DFT results

When the gas-phase ligand exchange IrF6 + BCl3 → IrClF5 + BCl2F is calculated with PBE0-D3(BJ)//ωB97X-D3(BJ) (remark: not checked against measurements; strong spin-orbit coupling is left out), the transition-state enthalpy at 298 K (relative to the separated reactants, quartet path, step 2 of 2) is 83.4 kJ/mol. We ran r2SCAN+rVV10 on the reaction O-H* + MoOF4 → O-MoOF3* + HF at a full inhibitor layer of (dimethylamino)trimethylsilane (bound by SiMe3(NMe2) + H* → SiC3H9* + C2H7N; 2.8 per nm²), less one molecule per cell, on amorphous SiO<sub>2</sub> surface bearing 4.1 OH groups per nm² (1.45 nm² cell) (remark: one patch of a glass that a learned potential made; the slab has a lower form) and found that its Bader atomic charge of the O atom taking part in the reaction, at the transition state is -1.43 e, its Bader atomic charge of the H atom taking part in the reaction, at the transition state is 0.69 e, its Bader atomic charge of the Mo atom taking part in the reaction, at the transition state is 3.01 e and its Bader atomic charge of the F atom taking part in the reaction, at the transition state is -0.73 e. We ran HSE on substitutional Co on the Hf site in monoclinic hafnium oxide (P2<sub>1</sub>/c, No. 14) (charge +1, spin 1, about C1 symmetry, nucleus: Hf with 7 O at 2.03 to 2.24 Å, 3.11 Å from the atom with the most spin) (remark: a lower, rearranged state exists; the ground state is unsure) and found that its integrated spin magnetization in the atom's Voronoi volume is 0.001 electrons and its d-projected spin magnetization within the atom's PAW sphere is 0.001 electrons. When the decomposition of gaseous TiF<sub>3</sub>(NH<sub>3</sub>)⁻ (loosely associated fragments) into neutral TiF<sub>2</sub>(NH<sub>3</sub>) and the F⁻ anion is calculated with ωB97M-V//ωB97X-D3(BJ) (remark: not checked against measurements; a ground state's spin is unsure; spin-contaminated), the dissociation energy D_0 is 3.04 eV. We ran transition-state theory on rev-vdW-DF2//r2SCAN+rVV10 on the reaction Hf(NEtMe)4 → Hf(NEtMe)3* + NEtMe* (Hf(NEtMe)4 = tetrakis(ethylmethylamido)hafnium) at a full inhibitor layer of ethanol (bound by EtOH → C2H5O* + ½ H2; 6.7 per nm²), less one molecule per cell, on pristine W(110) (1.48 nm² cell, gas at 10 Pa) (remark: not checked against measurements; a higher saddle may lie on the way; a product has no bond to the surface, and might desorb; from a constrained structure, not a true saddle; the product can fall back, so it assumes a further step that takes 1 s; the reference layer relaxed to a lower form; with estimated vibrations) and found that its common logarithm of the net per-site reaction rate in s⁻¹ at 150 °C, competition from other reactions ignored is -43.4, its common logarithm of the net per-site reaction rate in s⁻¹ at 250 °C, competition from other reactions ignored is -36.5 and its common logarithm of the net per-site reaction rate in s⁻¹ at 350 °C, competition from other reactions ignored is -33.3. When atomic O adsorbed on bare tetragonal SrTiO3(001), TiO2-ended (coverage 0.83 per nm²) is calculated with r2SCAN+rVV10 (remark: the real surface's reconstruction is left out), the d<sub>min</sub>(O_ads-Ti_surf) is 1.89 Å and the shortest O(ads)–O(surf) bond is 1.45 Å. When interstitial B in ZnInGaO<sub>4</sub> (indium gallium zinc oxide) (R3m, No. 160) (with the pure elements as reservoirs) is calculated with HSE (remark: a lower state may be missing; not checked against measurements), the defect formation enthalpy with the Fermi energy at midgap is -3.22 eV, the stable charge state q at midgap E<sub>F</sub> is 3 e and the formation energy in the +3 charge state with the Fermi level at the valence band maximum is -7.78 eV. We ran ωB97M-V/C-PCM//B3LYP-D4 on the aqueous cleavage of the Si-Si bond of Si(OSiH3)3-SiH3 (a cluster model of silicon under its native oxide) by HF (3 further explicit waters, etchant at 1 mol/L, associative path) (remark: this method missed its lab check) and found that its Δ‡G at 25 °C (greatest increase from the reactants or any preceding local minimum) is 116.4 kJ mol⁻¹ and its log10 k (Eyring, per bond, k in s⁻¹, 25 °C, 1 M etchant) is -7.6. We ran ωB97M(2)//PBE0-D3(BJ) on the gas-phase reaction ReO3Me + NH3 → ReO3(NH2) + CH4 (remark: not checked against measurements; the barrier from the reactants' complex may be much higher) and found that its single-step enthalpy barrier at 298 K from separated reactants is 165.1 kJ mol⁻¹. We ran DLPNO-CCSD(T)/CBS//B3LYP-D4 plus ωB97M-V/SMD solvation on the Si(OH)<sub>2</sub>F-NHSiH<sub>3</sub> + H2O reaction in aqueous solution (Si–N cleavage, silicon nitride cluster model) (3 further explicit waters, in pure water, associative path) (remark: this method missed its lab check) and found that its reactant-complex free energy at 25 °C, referenced to the free reactants is 14.4 kJ mol⁻¹, its activation free energy from the separated reactants to the first transition state (Si–O bond formation) at 25 °C is 36.3 kJ mol⁻¹, its Gibbs free energy of the first intermediate (adduct) relative to the separated reactants at 25 °C is 32.8 kJ mol⁻¹, its Gibbs free energy of the second intermediate (adduct) relative to the separated reactants at 25 °C is 57.5 kJ mol⁻¹, its G<sub>rel</sub> of the 3rd TS (H transfer, T = 25 °C, zero at separated reactants) is 69.9 kJ mol⁻¹ and its Gibbs energy of the third reaction intermediate (adduct) minus the summed Gibbs energies of the individual reactants at 25 °C is 4.2 kJ mol⁻¹. When a Cl atom (in Cl4Nb; bonded to Nb, and to Al of the surface; one of 2 alike) of reacted NbCl5 (split into Cl4Nb (on Al and O) and Cl (on Al)) on bare alpha-Al<sub>2</sub>O<sub>3</sub> (0001) (coverage 0.73 per nm²) is calculated with r2SCAN+rVV10 (remark: other products may be lower), the Cl–Nb bond length is 2.63 Å, the d(Cl–Al_surf) is 2.24 Å and the height above the topmost non-hydrogen atom of the adsorbate-free surface is 2.4 Å. We ran transition-state theory on HSE06-D3(BJ)//r2SCAN+rVV10 on the etch step (*N)SiF3 + HCl(g) → *NH + SiClF3(g) (HCl breaking the last Si-N back bond; once the site has reacted with 2 HF) on amorphous Si3N4 with 4.3 NH2 and 4.3 NH per nm² (at the Si that starts bonded to F at 1.58, F at 1.58, F at 1.58 and N at 1.67 Å, whose 1.67 Å bond breaks, 1.16 nm² cell) (remark: r2SCAN+rVV10 missed its lab check on barriers; its edge-sharing tetrahedra may be unusually reactive; one patch of a glass that a learned potential made; one site of one small amorphous model; the surface is metastable, as it has a lower form) and found that its log10 reaction rate (s⁻¹ per free site, from gas, 1 Torr, 25 °C) is -6.7, its log10 reaction rate (s⁻¹ per free site, from gas, 1 Torr, 250 °C) is -3.1, its log10 reaction rate (s⁻¹ per free site, from gas, 1 Torr, 600 °C) is -1.0, its log10 k (k in s⁻¹, reaction from the adsorbed state, 25 °C) is -1.5, its log10 k (k in s⁻¹, reaction from the adsorbed state, 250 °C) is 3.8 and its log10 k (k in s⁻¹, reaction from the adsorbed state, 600 °C) is 6.6. When intact adsorbed CH3 on clean (110) surface of NiAl (coverage 1.08 per nm²) is calculated with r2SCAN on r2SCAN+rVV10 geometries, the adsorbate-modified work function is 4.42 eV. When the reaction Ru(acac)2(CO)* → Ru(acac)(CO)* + acac* on Ru(10-15) (acac: acetylacetonate) is calculated with optB88-vdW//rev-vdW-DF2 (remark: this method puts whole depositions too far uphill), the energy change of the surface reaction, each species adsorbed on its own is -0.80 eV. When vacancy-compensated antipolar Pbca-Hf<sub>0.5</sub>Zr<sub>0.5</sub>O<sub>2</sub> (6.25 cation% Al, 3.12 cation% Si, 1.56% of O sites vacant) (stress-free, one quasi-random Zr15Hf14Al2SiO63 cell) is calculated with HSE06 on r2SCAN+rVV10 geometries (remark: not checked against measurements; the polar phase is strongly distorted), the highest occupied electronic level measured from that of the polar Pca2_1 structure, with energies lined up at the anions is 0.13 eV and the conduction-band offset relative to the polar Pca21 phase (anion-aligned) is 0.17 eV. When a complex of substitutional F on the O site and a vacancy on the O sublattice in baddeleyite (zirconia) (charge 0, spin 1/2, on the O site with 4 Zr at a mean 2.21 Å and the O site with 3 Zr at a mean 2.09 Å, about C1 symmetry, nucleus: F with 3 Zr at 2.14 to 2.27 Å, part of the defect, 2.23 Å from the atom with the most spin) is calculated with r2SCAN on HSE06 geometries (remark: in a test radical the isotropic part was over 25% off the all-electron value), the ¹⁹F isotropic hfc constant is 31.2 MHz and the anisotropic hf coupling A<sub>aniso</sub> of ¹⁹F (A∥ = A<sub>iso</sub> + 2A_aniso) is 19.2 MHz. When MoOCl<sub>4</sub>* dissociation to MoOCl<sub>3</sub>* + Cl* on Si/Mo(110) with 10.7 Si atoms/nm² (1.12 nm² cell) is calculated with optB88-vdW//rev-vdW-DF2 (remark: the same calculation in rev-vdW-DF2 missed its lab check on clean surfaces' barriers; the clean surface's value is doubtful), the E<sub>TS</sub>(covered) − E<sub>TS</sub>(clean), both relative to the gas phase is 3.62 eV. We ran rev-vdW-DF2 on CoCp(CO)2 adsorbed on bare Ti(0001) (coverage 0.84 per nm², intact) (remark: the same calculation in r2SCAN+rVV10 missed its lab check; the program warned about an electronic state; partly dissociated, with a bond stretched by over 18%) and found that its adsorption energy, defined as E(adsorbate/surface) − E(surface) − E(free adsorbate) is -7.82 eV. We ran optB88-vdW//rev-vdW-DF2 on the splitting of surface-bound C<sub>2</sub>H<sub>2</sub> into 2 surface-bound CH fragments on rhodium(111) with a pre-existing zinc coverage of 15.9 atoms per nm² (1.01 nm² cell) (remark: the same calculation in rev-vdW-DF2 missed its lab check on clean surfaces' barriers; the saddle has no imaginary mode on a rigid slab; the clean surface's value is doubtful) and found that its E<sub>TS</sub>(covered) − E<sub>TS</sub>(clean), both relative to the gas phase is 3.70 eV. We ran HISS on the F_O defect in a-In-Ga-Zn-O with a cation ratio of In:Ga:Zn = 3:2:1 (at an O site originally bonded to Ga at 1.88 Å, Zn at 2.15 Å, In at 2.17 Å, Ga at 2.25 Å) (remark: a learned potential made the glass; not checked against measurements; one site in one model) and found that its (−/+) transition level below the conduction band is -0.13 eV. We ran HSE on substitutional Zr on the In site in wurtzite indium nitride (P6<sub>3</sub>mc, No. 186) (with the pure elements as reservoirs) (remark: an unsure finite-size correction; a hybrid suits this metal reservoir poorly; not checked against measurements) and found that its defect formation enthalpy with the Fermi energy at midgap is -4.97 eV, its stable charge state q at midgap E<sub>F</sub> is 1 e and its formation energy in the +1 charge state with the Fermi level at the valence band maximum is -5.31 eV. When a Zn atom (bonded to 4 O; 3.71 Å from the defect) at an O vacancy (charge 0; the missing O was bonded to 2 Ga and 2 Zn; nearest metals Ga at 1.6 Å, Ga at 1.7 Å, Zn at 2.6 Å, Zn at 2.8 Å and Zn at 3.3 Å) in a-GaZnO (Ga:Zn = 1:2) is calculated with HSE06 on r2SCAN geometries (remark: such values missed their lab check; a learned potential made the glass; includes a lasting rearrangement of the glass), the nuclear quadrupole coupling constant C_Q of ⁶⁷Zn is 19.7 MHz. When the gas-phase reaction e + RhBr<sub>4</sub> → RhBr<sub>3</sub> + Br⁺ + 2e is calculated with r2SCAN-D4//ωB97X-D3(BJ) (remark: not checked against measurements; a ground state's spin is unsure), the thermochemical threshold at 0 K is 13.94 eV. When a complex of substitutional As on the Si site and interstitial H in 4H-silicon carbide (P6<sub>3</sub>mc, No. 186) (4H polytype, charge 0, on the Si site with 4 C at 1.88 to 1.89 Å) is calculated with r²SCAN, the average Bader charge of 3 C atoms 1.9 Å from the defect center is -2.24 e, the average Bader charge of 3 Si atoms 2.3 Å from the defect center is 2.74 e, the average Bader charge of 3 C atoms 2.9 Å from the defect center (lower-valued of 2 types at that distance) is -2.72 e, the Bader charge on a single C atom at 2.9 Å from the defect centre, the higher of 2 distinct values there is -2.31 e, the average Bader charge of 4 Si atoms 3.3 Å from the defect center is 2.75 e and the net Bader charge of one carbon atom located 4.1 Å from the centre of the defect is -2.72 e.